| formula | system | method | remark | reaction energy of the ligand's uptake [eV] |
|---|---|---|---|---|
| amorphous-phase HfO2, θ(F) = 6.7 nm⁻² | reaction Hf* + F* + Al(CH3)3(g) → Hf(CH3)* + AlF(CH3)2(g) at a top Hf atom (originally bonded to 5 F and 1 O), 1.19 nm^2 surface supercell | ωB97M-V//r2SCAN+rVV10 | not checked against measurements; one patch of a glass that a learned potential made; the surface is metastable, as it has a lower form | 0.15 |
| fluorinated α-Al2O3(0001), with 10.2 F per nm² | reaction Al(PMe3)* + PMe3(g) → Al(PMe3)2* at a top Al atom (originally bonded to 3 F and 3 O), in a rebuilt form of the surface, 1.37 nm² cell | rev-vdW-DF2//r2SCAN+rVV10 | not checked against measurements; a state may be metastable; the starting site has a lower form; the surface has many rebuilt forms, and lower ones may exist | -0.05 |